crystal & system & functional & remark & result \\
\hline
the reaction CH3CH(CH3)OH* → CH3CH(CH2)OH* + H* on Ir(111) precovered with 1.9 (MeCp) per nm² & 1.61 nm² cell & harmonic transition-state theory on rev-vdW-DF2 & this method missed its lab check on clean surfaces' barriers; may be too fast, as any rise to the separated fragments isn't counted & log10 of the forward rate constant in s⁻¹ at 200 °C 4.8; log10 of the forward rate constant in s⁻¹ at 300 °C 6.0; log10 of the forward rate constant in s⁻¹ at 400 °C 6.8 \\
dissociation of adsorbed RuO(C$_6$H$_6$) into adsorbed Ru(C$_6$H$_6$) and O on Ru(0001) & - & harmonic transition-state theory on rev-vdW-DF2 & this method missed its lab check on barriers; an adsorbate's ring lies on the surface, and has nearly left its metal & log10 of the forward rate constant in s⁻¹ at 200 °C 9.7; log10 of the forward rate constant in s⁻¹ at 300 °C 10.4; log10 of the forward rate constant in s⁻¹ at 400 °C 10.9 \\
reaction Rh(MeCp)(chd)* → Rh(MeCp)* + chd* on Rh(111) precovered with 5.7 NH per nm² & 1.57 nm² cell, chd: 1,3-cyclohexadiene & harmonic transition-state theory on rev-vdW-DF2 & this method missed its lab check on clean surfaces' barriers; DFT didn't follow the whole path; may be too fast, as any rise to the separated fragments isn't counted & log10 of the forward rate constant in s⁻¹ at 200 °C -1.4; log10 of the forward rate constant in s⁻¹ at 300 °C 1.2; log10 of the forward rate constant in s⁻¹ at 400 °C 3.0; base-10 logarithm of the reaction probability per incident gas molecule at 300 °C, if not blocked by the layer -9.3 \\